crystal  symmetry  system  method  remark  ¹⁷⁷Hf Fermi contact hyperfine interaction [MHz]  ¹⁷⁷Hf anisotropic hyperfine parameter b (A∥ = a + 2b) [MHz]
HfO$_{2}$ (hafnium(IV) oxide)  #29  $\mathrm{Zr_{Hf}}$-$\mathrm{F_{O}}$ associate, charge 0, spin 1/2, on the O site with 3 Hf at a mean 2.10 Å, about C1 symmetry, nucleus: Hf with 7 O at 2.06 to 2.25 Å, 3.22 Å from the atom with the most spin  r2SCAN on HSE06 geometries  hardly checked against measurements for such a metal; the electron may be partly the host's own; the isotropic part lacks core polarization  -16.1  3.35